DFT results

At the LAK on r2SCAN geometries level, a Zn atom (bonded to 4 O; 3.80 Å from the defect) at interstitial H (charge -1; as a hydroxyl; nearest metals Zn at 2.4 Å, Zn at 2.4 Å, Ga at 2.5 Å, In at 2.9 Å and Ga at 2.9 Å) in low-density amorphous structure of InGaZnO4 at 5.53 grams per cubic centimetre (remark: such values missed their lab check; a learned potential made the glass; metals trap two of the electrons, and in HSE06 such forms are almost never as stable as charge +1; includes a lasting rearrangement of the glass; the sign means little, as η is near 1) shows a C_Q(⁶⁷Zn) of -17.9 MHz.